Computed values

Task: estimate the WC result for Fe4Co3Ni (Cmmm).
Answer: density of states within about 0.2 eV of the Fermi level 1.029 states/eV per atom, spin polarisation near the Fermi level -69.79 % and largest spin moment on one atom 2.769 μB